DFT results

Formula  System  Method  Remark  Vacuum level of the positively polarized surface relative to the negatively polarized surface [eV]
unsupported (011) nanosheet comprising 8 cationic layers of orthorhombic Pca21-ZrO$_2$  polar c axis, coverage of 1 HCl per 38 Å² on each face  LDA on r2SCAN+rVV10 geometries  not checked against measurements; it may have no barrier to the lower form; sensitive to the arrangement of H; only metastable  -1.68
5-cation-layer free-standing (0001) slab of hexagonal wurtzite GaN (P63mc)  clean surface  r2SCAN on r2SCAN+rVV10 geometries  not checked against measurements; unsure, as the film's gap is nearly or fully closed in r2SCAN+rVV10; it may have no barrier to the lower form; only metastable  -2.51
unsupported (001) nanosheet comprising 6 cationic layers of orthorhombic Pca21-Hf$_{0.5}$Zr$_{0.5}$O$_2$  polar axis c, Hf and Zr in alternate planes, at -1.5% biaxial strain, with 1 × (OH⁻ added on the positive face and H⁺ added on the negative face) per 26 Å² cell  r2SCAN+rVV10  not checked against measurements; sensitive to the arrangement of H  -0.46
unsupported (111) nanosheet comprising 5 cationic layers of orthorhombic Pca21-HfO$_2$  polar c axis, coverage of 5 H$_2$O per 45 Å² on each face  LDA on r2SCAN+rVV10 geometries  not checked against measurements; some molecules are loosely bound and turn easily; sensitive to the arrangement of H  -3.00
3-cation-layer free-standing (0001) slab of hexagonal wurtzite ZnO (P63mc)  2×2 supercell, 2 F⁻ adsorbed on the positive surface and as many H⁺ on the negative surface per 36 Å² cell  LDA on r2SCAN+rVV10 geometries  not checked against measurements; sensitive to the arrangement of H  1.90
6-cation-layer free-standing (0001) slab of hexagonal wurtzite AlN (P63mc)  2×2 supercell, 3 OH⁻ adsorbed on the positive surface and as many H⁺ on the negative surface per 33 Å² cell  HSE06 on r2SCAN+rVV10 geometries  not checked against measurements; sensitive to the arrangement of H  1.61